Relaxed structures from a DFT study of SiHI2 adsorbed on Co/Si-terminated CoSi(100) precovered with 1.9 (Cp) per nm²

They can include metastable forms and reference structures, such as a clean host or a free molecule. Learned potentials proposed many of the starting structures, and made any amorphous part.

A slab (C15Co64H16I2Si65), relaxed in rev-vdW-DF2 with the first 64 atoms held:
162
Lattice="12.4992 0 0 0 12.4992 0 0 0 25" pbc="T T F"
Co 0 2.219 6
Co 6.25 2.219 6
Co 3.125 5.344 6
Co 9.374 5.344 6
Co 0 8.469 6
Co 6.25 8.469 6
Co 3.125 11.594 6
Co 9.374 11.594 6
Si 0.983 0 6.055
Si 7.232 0 6.055
Si 4.107 3.125 6.055
Si 10.357 3.125 6.055
Si 0.983 6.25 6.055
Si 7.232 6.25 6.055
Si 4.107 9.374 6.055
Si 10.357 9.374 6.055
Si 4.687 0.58 6.874
Si 10.937 0.58 6.874
Co 2.468 1.562 6.929
Co 8.718 1.562 6.929
Si 1.562 3.704 6.874
Si 7.812 3.704 6.874
Co 5.593 4.687 6.929
Co 11.842 4.687 6.929
Si 4.687 6.829 6.874
Si 10.937 6.829 6.874
Co 2.468 7.812 6.929
Co 8.718 7.812 6.929
Si 1.562 9.954 6.874
Si 7.812 9.954 6.874
Co 5.593 10.937 6.929
Co 11.842 10.937 6.929
Co 4.687 2.468 8.21
Co 10.937 2.468 8.21
Co 1.562 5.593 8.21
Co 7.812 5.593 8.21
Co 4.687 8.718 8.21
Co 10.937 8.718 8.21
Co 1.562 11.842 8.21
Co 7.812 11.842 8.21
Si 0.58 1.562 8.264
Si 6.829 1.562 8.264
Si 3.704 4.687 8.264
Si 9.954 4.687 8.264
Si 0.58 7.812 8.264
Si 6.829 7.812 8.264
Si 3.704 10.937 8.264
Si 9.954 10.937 8.264
Co 5.344 0 9.139
Co 11.594 0 9.139
Si 3.125 0.983 9.084
Si 9.374 0.983 9.084
Co 2.219 3.125 9.139
Co 8.469 3.125 9.139
Si 0 4.107 9.084
Si 6.25 4.107 9.084
Co 5.344 6.25 9.139
Co 11.594 6.25 9.139
Si 3.125 7.232 9.084
Si 9.374 7.232 9.084
Co 2.219 9.374 9.139
Co 8.469 9.374 9.139
Si 0 10.357 9.084
Si 6.25 10.357 9.084
Co 0.026 2.228 10.421
Co 6.254 2.223 10.412
Co 3.144 5.343 10.415
Co 9.391 5.347 10.416
Co 0.007 8.46 10.417
Co 6.265 8.476 10.427
Co 3.139 11.598 10.42
Co 9.375 11.588 10.438
Si 0.994 0.003 10.492
Si 4.106 3.123 10.491
Si 10.367 3.129 10.478
Si 0.982 6.254 10.475
Si 7.233 6.257 10.486
Si 4.104 9.37 10.493
Si 10.352 9.359 10.498
Si 7.236 12.487 10.505
Si 4.688 0.558 11.315
Si 10.966 0.563 11.287
Co 8.746 1.537 11.323
Si 1.598 3.686 11.308
Si 7.843 3.698 11.296
Co 5.598 4.683 11.331
Co 11.843 4.688 11.324
Si 4.693 6.792 11.339
Si 10.94 6.798 11.347
Co 2.462 7.779 11.318
Co 8.715 7.78 11.325
Si 1.561 9.944 11.281
Si 7.821 9.96 11.304
Co 5.605 10.93 11.343
Co 11.857 10.904 11.298
Co 2.49 1.54 11.364
Co 4.684 2.45 12.602
Co 11.013 2.49 12.585
Co 1.606 5.604 12.567
Co 7.86 5.598 12.592
Co 4.674 8.668 12.577
Co 10.944 8.685 12.599
Co 1.618 11.851 12.591
Si 6.805 1.605 12.684
Co 7.914 11.897 12.735
Si 0.632 1.54 12.813
Si 3.701 4.662 12.819
Si 9.958 4.656 12.848
Si 6.829 7.735 12.868
Si 0.576 7.762 12.859
Si 3.742 10.913 12.88
Si 10.03 10.88 12.877
Si 9.561 0.927 13.441
Si 0.118 4.029 13.409
Si 6.338 4.023 13.423
Co 2.183 9.345 13.351
Co 8.409 9.361 13.382
Si 6.265 10.178 13.42
Si 0.081 10.287 13.441
Co 11.627 12.439 13.398
Co 8.452 3.01 13.45
Co 2.215 3.059 13.547
Co 5.428 12.426 13.501
Co 5.374 6.077 13.568
Co 11.647 6.074 13.56
Si 3.132 7.197 13.572
Si 9.395 7.208 13.588
Si 3.214 0.85 13.651
Si 7.197 12.305 14.839
H 5.473 0.109 15.059
C 4.374 5.935 15.436
C 10.659 5.908 15.426
C 2.87 2.434 15.483
C 2.75 0.938 15.58
H 4.164 4.883 15.62
H 10.424 4.857 15.601
C 3.301 6.977 15.56
C 9.607 6.975 15.568
H 3.82 2.936 15.662
C 1.583 2.995 15.687
C 11.92 6.519 15.66
C 5.62 6.569 15.676
I 8.048 2.247 15.911
H 0.333 5.974 15.896
H 6.543 6.04 15.914
C 1.345 0.712 15.954
C 0.672 1.898 16.009
H 1.414 4.03 15.985
H 2.336 6.702 16
H 8.65 6.714 16.034
C 4.006 8.172 16.049
H 3.518 0.389 16.139
C 5.353 7.942 16.063
C 11.685 7.895 16.064
C 10.345 8.153 16.055
H 0.911 12.224 16.11
H 12.106 2.017 16.212
H 3.519 9.128 16.247
H 12.471 8.611 16.306
H 6.119 8.674 16.31
H 9.879 9.117 16.259
I 7.657 11.004 16.948

A slab (C15Co64H16I2Si65), relaxed in rev-vdW-DF2 with the first 64 atoms held:
162
Lattice="12.4992 0 0 0 12.4992 0 0 0 25" pbc="T T F"
Co 0 2.219 6
Co 6.25 2.219 6
Co 3.125 5.344 6
Co 9.374 5.344 6
Co 0 8.469 6
Co 6.25 8.469 6
Co 3.125 11.594 6
Co 9.374 11.594 6
Si 0.983 0 6.055
Si 7.232 0 6.055
Si 4.107 3.125 6.055
Si 10.357 3.125 6.055
Si 0.983 6.25 6.055
Si 7.232 6.25 6.055
Si 4.107 9.374 6.055
Si 10.357 9.374 6.055
Si 4.687 0.58 6.874
Si 10.937 0.58 6.874
Co 2.468 1.562 6.929
Co 8.718 1.562 6.929
Si 1.562 3.704 6.874
Si 7.812 3.704 6.874
Co 5.593 4.687 6.929
Co 11.842 4.687 6.929
Si 4.687 6.829 6.874
Si 10.937 6.829 6.874
Co 2.468 7.812 6.929
Co 8.718 7.812 6.929
Si 1.562 9.954 6.874
Si 7.812 9.954 6.874
Co 5.593 10.937 6.929
Co 11.842 10.937 6.929
Co 4.687 2.468 8.21
Co 10.937 2.468 8.21
Co 1.562 5.593 8.21
Co 7.812 5.593 8.21
Co 4.687 8.718 8.21
Co 10.937 8.718 8.21
Co 1.562 11.842 8.21
Co 7.812 11.842 8.21
Si 0.58 1.562 8.264
Si 6.829 1.562 8.264
Si 3.704 4.687 8.264
Si 9.954 4.687 8.264
Si 0.58 7.812 8.264
Si 6.829 7.812 8.264
Si 3.704 10.937 8.264
Si 9.954 10.937 8.264
Co 5.344 0 9.139
Co 11.594 0 9.139
Si 3.125 0.983 9.084
Si 9.374 0.983 9.084
Co 2.219 3.125 9.139
Co 8.469 3.125 9.139
Si 0 4.107 9.084
Si 6.25 4.107 9.084
Co 5.344 6.25 9.139
Co 11.594 6.25 9.139
Si 3.125 7.232 9.084
Si 9.374 7.232 9.084
Co 2.219 9.374 9.139
Co 8.469 9.374 9.139
Si 0 10.357 9.084
Si 6.25 10.357 9.084
Co 0.019 2.233 10.421
Co 6.261 2.208 10.421
Co 9.409 5.349 10.411
Co 3.131 5.36 10.434
Co 0.009 8.465 10.422
Co 6.256 8.471 10.421
Co 3.146 11.598 10.422
Co 9.386 11.587 10.412
Si 0.982 0.014 10.467
Si 4.112 3.124 10.475
Si 10.371 3.116 10.49
Si 0.984 6.262 10.499
Si 7.237 6.26 10.473
Si 4.103 9.367 10.509
Si 10.35 9.357 10.495
Si 7.238 12.491 10.491
Si 4.71 0.571 11.307
Si 10.954 0.551 11.337
Co 8.751 1.513 11.302
Co 2.47 1.575 11.314
Si 1.572 3.696 11.319
Si 7.848 3.686 11.251
Co 5.612 4.656 11.31
Si 4.72 6.81 11.332
Co 8.716 7.783 11.322
Si 1.578 9.923 11.303
Si 7.801 9.945 11.292
Co 5.593 10.935 11.344
Co 11.824 10.927 11.32
Co 11.858 4.679 11.353
Si 10.954 6.8 11.35
Co 2.472 7.786 11.395
Co 7.889 5.604 12.546
Co 1.565 11.837 12.545
Co 10.977 2.442 12.589
Co 4.775 2.477 12.637
Co 1.584 5.592 12.618
Co 4.699 8.69 12.617
Co 10.943 8.682 12.606
Co 7.864 11.864 12.607
Si 3.68 4.748 12.731
Si 6.891 1.502 12.818
Si 9.997 4.678 12.815
Si 9.972 10.921 12.833
Si 0.592 1.519 12.888
Si 0.574 7.746 12.855
Si 6.825 7.766 12.893
Si 3.723 10.863 12.865
Si 3.122 0.809 13.345
Co 8.495 3.075 13.32
Si 6.448 4.002 13.375
Co 8.427 9.353 13.364
Si 0.052 10.259 13.402
Si 0.1 4.004 13.489
Co 5.388 6.069 13.464
Co 2.177 9.337 13.495
Si 6.322 10.313 13.475
Co 5.284 12.453 13.516
Si 9.437 0.942 13.585
Co 2.293 3.026 13.554
Co 11.62 6.1 13.614
Si 9.384 7.196 13.554
Co 11.643 12.354 13.552
Si 3.259 7.168 13.678
Si 4.156 2.807 14.745
H 2.455 3.147 15.143
C 10.527 5.854 15.447
C 1.935 8.555 15.422
C 10.709 12.194 15.45
C 9.343 6.768 15.522
H 0.876 8.369 15.541
C 9.577 0.672 15.585
H 10.426 4.775 15.558
C 2.949 7.477 15.645
C 2.568 9.807 15.62
H 10.567 11.128 15.63
C 11.915 0.413 15.675
H 8.353 6.367 15.768
C 11.662 6.606 15.842
H 2.055 10.758 15.761
H 0.385 12.459 15.883
H 8.609 0.338 15.976
I 5.317 4.94 15.957
I 5.158 0.777 16.106
C 11.564 1.762 16.085
C 10.202 1.897 16.092
H 0.134 6.176 16.086
H 2.633 6.543 16.128
C 3.914 9.543 16.103
C 9.842 7.984 16.158
C 4.124 8.199 16.168
H 12.29 2.536 16.335
H 9.642 2.803 16.329
C 11.204 7.905 16.294
H 5.066 7.732 16.445
H 9.222 8.854 16.384
H 4.641 10.312 16.358
H 11.836 8.697 16.694

A slab (C15Co64H16I2Si65), relaxed in rev-vdW-DF2 with the first 64 atoms held:
162
Lattice="12.4992 0 0 0 12.4992 0 0 0 25" pbc="T T F"
Co 0 2.219 6
Co 6.25 2.219 6
Co 3.125 5.344 6
Co 9.374 5.344 6
Co 0 8.469 6
Co 6.25 8.469 6
Co 3.125 11.594 6
Co 9.374 11.594 6
Si 0.983 0 6.055
Si 7.232 0 6.055
Si 4.107 3.125 6.055
Si 10.357 3.125 6.055
Si 0.983 6.25 6.055
Si 7.232 6.25 6.055
Si 4.107 9.374 6.055
Si 10.357 9.374 6.055
Si 4.687 0.58 6.874
Si 10.937 0.58 6.874
Co 2.468 1.562 6.929
Co 8.718 1.562 6.929
Si 1.562 3.704 6.874
Si 7.812 3.704 6.874
Co 5.593 4.687 6.929
Co 11.842 4.687 6.929
Si 4.687 6.829 6.874
Si 10.937 6.829 6.874
Co 2.468 7.812 6.929
Co 8.718 7.812 6.929
Si 1.562 9.954 6.874
Si 7.812 9.954 6.874
Co 5.593 10.937 6.929
Co 11.842 10.937 6.929
Co 4.687 2.468 8.21
Co 10.937 2.468 8.21
Co 1.562 5.593 8.21
Co 7.812 5.593 8.21
Co 4.687 8.718 8.21
Co 10.937 8.718 8.21
Co 1.562 11.842 8.21
Co 7.812 11.842 8.21
Si 0.58 1.562 8.264
Si 6.829 1.562 8.264
Si 3.704 4.687 8.264
Si 9.954 4.687 8.264
Si 0.58 7.812 8.264
Si 6.829 7.812 8.264
Si 3.704 10.937 8.264
Si 9.954 10.937 8.264
Co 5.344 0 9.139
Co 11.594 0 9.139
Si 3.125 0.983 9.084
Si 9.374 0.983 9.084
Co 2.219 3.125 9.139
Co 8.469 3.125 9.139
Si 0 4.107 9.084
Si 6.25 4.107 9.084
Co 5.344 6.25 9.139
Co 11.594 6.25 9.139
Si 3.125 7.232 9.084
Si 9.374 7.232 9.084
Co 2.219 9.374 9.139
Co 8.469 9.374 9.139
Si 0 10.357 9.084
Si 6.25 10.357 9.084
Co 0.008 2.225 10.428
Co 6.275 2.226 10.428
Co 9.395 5.338 10.416
Co 3.14 5.36 10.423
Co 0.012 8.466 10.417
Co 6.259 8.462 10.416
Co 3.142 11.583 10.421
Co 9.387 11.607 10.434
Si 0.985 0.012 10.474
Si 7.244 0.018 10.497
Si 4.117 3.128 10.479
Si 10.354 3.111 10.508
Si 7.235 6.247 10.472
Si 0.984 6.264 10.492
Si 4.116 9.346 10.483
Si 10.351 9.366 10.481
Si 4.709 0.572 11.322
Si 10.954 0.554 11.344
Co 2.479 1.542 11.29
Si 1.571 3.694 11.296
Si 7.847 3.677 11.318
Co 5.601 4.686 11.319
Si 4.692 6.803 11.341
Si 10.947 6.784 11.332
Co 8.714 7.775 11.312
Si 7.82 9.947 11.281
Si 1.568 9.954 11.271
Co 5.632 10.927 11.3
Co 11.854 10.925 11.3
Co 8.729 1.535 11.394
Co 11.845 4.673 11.355
Co 2.451 7.818 11.367
Co 10.951 2.436 12.617
Co 4.752 2.496 12.592
Co 1.6 5.6 12.585
Co 7.862 5.609 12.567
Co 4.682 8.666 12.615
Co 10.919 8.661 12.563
Co 1.666 11.855 12.632
Co 7.843 11.856 12.614
Si 3.788 10.836 12.675
Si 0.59 1.557 12.842
Si 3.72 4.701 12.804
Si 9.958 4.669 12.819
Si 6.831 7.753 12.839
Si 6.845 1.505 12.89
Si 0.577 7.741 12.874
Si 9.962 10.919 12.861
Si 12.472 10.181 13.341
Si 3.202 1.028 13.42
Co 2.217 3.092 13.416
Si 6.363 4.041 13.414
Co 8.435 9.332 13.351
Si 6.339 10.256 13.439
Co 8.477 3.081 13.541
Si 0.111 4.019 13.473
Co 2.173 9.388 13.504
Co 11.67 12.346 13.483
Co 5.293 12.352 13.51
Co 5.383 6.115 13.566
Co 11.626 6.101 13.575
Si 9.385 7.181 13.564
Si 9.471 0.851 13.65
Si 3.131 7.186 13.655
Si 2.085 11.235 14.763
H 2.204 9.545 15.109
C 9.341 2.53 15.425
H 10.329 2.984 15.479
C 10.669 6.03 15.476
C 4.824 6.764 15.463
C 9.15 1.05 15.601
C 5.273 5.427 15.65
C 3.316 6.769 15.595
C 9.535 7.007 15.568
C 8.113 3.171 15.708
H 10.533 4.977 15.708
C 11.871 6.759 15.676
H 5.416 7.655 15.678
H 0.339 6.315 15.9
H 8.034 4.229 15.951
C 4.105 4.611 15.987
H 6.28 5.182 15.984
C 2.986 5.387 15.981
H 8.572 6.689 15.985
C 11.517 8.122 16.024
C 10.156 8.258 16.018
I 4.423 12.004 15.973
H 9.924 0.487 16.137
C 7.78 0.922 16.11
I 12.476 12.14 16.063
C 7.179 2.143 16.166
H 4.129 3.537 16.18
H 1.975 5.021 16.161
H 2.861 7.581 16.175
H 12.235 8.911 16.247
H 9.604 9.184 16.196
H 7.321 12.463 16.344
H 6.143 2.331 16.45

A slab (C15Co64H16I2Si65), relaxed in rev-vdW-DF2 with the first 64 atoms held:
162
Lattice="12.4992 0 0 0 12.4992 0 0 0 25" pbc="T T F"
Co 0 2.219 6
Co 6.25 2.219 6
Co 3.125 5.344 6
Co 9.374 5.344 6
Co 0 8.469 6
Co 6.25 8.469 6
Co 3.125 11.594 6
Co 9.374 11.594 6
Si 0.983 0 6.055
Si 7.232 0 6.055
Si 4.107 3.125 6.055
Si 10.357 3.125 6.055
Si 0.983 6.25 6.055
Si 7.232 6.25 6.055
Si 4.107 9.374 6.055
Si 10.357 9.374 6.055
Si 4.687 0.58 6.874
Si 10.937 0.58 6.874
Co 2.468 1.562 6.929
Co 8.718 1.562 6.929
Si 1.562 3.704 6.874
Si 7.812 3.704 6.874
Co 5.593 4.687 6.929
Co 11.842 4.687 6.929
Si 4.687 6.829 6.874
Si 10.937 6.829 6.874
Co 2.468 7.812 6.929
Co 8.718 7.812 6.929
Si 1.562 9.954 6.874
Si 7.812 9.954 6.874
Co 5.593 10.937 6.929
Co 11.842 10.937 6.929
Co 4.687 2.468 8.21
Co 10.937 2.468 8.21
Co 1.562 5.593 8.21
Co 7.812 5.593 8.21
Co 4.687 8.718 8.21
Co 10.937 8.718 8.21
Co 1.562 11.842 8.21
Co 7.812 11.842 8.21
Si 0.58 1.562 8.264
Si 6.829 1.562 8.264
Si 3.704 4.687 8.264
Si 9.954 4.687 8.264
Si 0.58 7.812 8.264
Si 6.829 7.812 8.264
Si 3.704 10.937 8.264
Si 9.954 10.937 8.264
Co 5.344 0 9.139
Co 11.594 0 9.139
Si 3.125 0.983 9.084
Si 9.374 0.983 9.084
Co 2.219 3.125 9.139
Co 8.469 3.125 9.139
Si 0 4.107 9.084
Si 6.25 4.107 9.084
Co 5.344 6.25 9.139
Co 11.594 6.25 9.139
Si 3.125 7.232 9.084
Si 9.374 7.232 9.084
Co 2.219 9.374 9.139
Co 8.469 9.374 9.139
Si 0 10.357 9.084
Si 6.25 10.357 9.084
Co 0.006 2.213 10.418
Co 6.259 2.23 10.421
Co 3.141 5.344 10.422
Co 9.388 5.338 10.412
Co 0.016 8.474 10.425
Co 6.255 8.477 10.44
Co 3.145 11.585 10.428
Co 9.398 11.6 10.416
Si 7.233 0.014 10.484
Si 4.108 3.124 10.502
Si 10.352 3.109 10.493
Si 7.242 6.247 10.487
Si 0.978 6.253 10.473
Si 4.116 9.388 10.488
Si 10.367 9.37 10.486
Si 0.985 12.494 10.489
Si 4.699 0.556 11.345
Co 2.475 1.512 11.319
Co 8.717 1.536 11.321
Si 1.567 3.672 11.278
Si 7.803 3.705 11.286
Co 11.838 4.665 11.333
Si 4.708 6.847 11.281
Si 10.952 6.792 11.341
Co 2.491 7.806 11.288
Co 8.752 7.779 11.298
Si 1.585 9.929 11.322
Si 7.835 9.959 11.277
Co 11.858 10.923 11.343
Si 10.951 0.545 11.352
Co 5.584 4.716 11.357
Co 5.604 10.934 11.352
Co 10.939 2.431 12.59
Co 4.698 2.451 12.599
Co 1.574 5.576 12.564
Co 7.859 5.622 12.609
Co 10.953 8.689 12.586
Co 1.613 11.833 12.596
Co 7.884 11.881 12.583
Co 4.762 8.716 12.703
Si 9.97 4.674 12.828
Si 0.559 7.753 12.838
Si 6.923 7.767 12.762
Si 3.711 10.92 12.833
Si 9.989 10.931 12.835
Si 0.58 1.496 12.865
Si 6.831 1.534 12.865
Si 3.743 4.625 12.886
Co 2.191 3.07 13.348
Si 3.103 7.069 13.318
Co 8.425 3.115 13.357
Si 0.087 3.97 13.439
Co 8.466 9.343 13.352
Si 6.401 10.329 13.449
Si 6.322 4.062 13.475
Co 11.654 6.074 13.542
Co 2.224 9.216 13.486
Si 0.107 10.23 13.453
Si 3.16 0.945 13.582
Si 9.4 0.973 13.589
Co 5.315 6.239 13.563
Si 9.435 7.199 13.598
Co 11.661 12.323 13.569
Co 5.387 12.364 13.554
Si 5.07 8.049 14.842
H 5.353 6.33 15.156
C 10.733 5.9 15.435
C 10.678 12.16 15.43
C 4.443 12.239 15.45
C 3.336 0.744 15.576
C 9.591 0.689 15.571
H 10.578 4.836 15.609
C 9.615 6.891 15.581
H 10.484 11.102 15.61
C 11.917 0.314 15.671
C 5.666 0.426 15.665
C 11.952 6.593 15.665
H 4.277 11.184 15.664
H 0.415 6.12 15.861
H 0.347 12.295 15.905
H 6.608 12.428 15.889
H 2.382 0.433 16.017
H 8.634 0.388 16.011
H 8.651 6.567 15.989
C 11.63 1.677 16.09
C 5.353 1.791 16.052
C 10.279 1.882 16.088
C 3.997 1.967 16.053
C 11.621 7.943 16.082
C 10.264 8.103 16.091
I 2.813 8.682 16.067
H 6.095 2.554 16.288
H 9.768 2.817 16.321
H 3.475 2.904 16.253
H 12.349 8.711 16.339
H 9.73 9.023 16.325
H 12.389 2.416 16.351
I 6.666 9.02 16.604
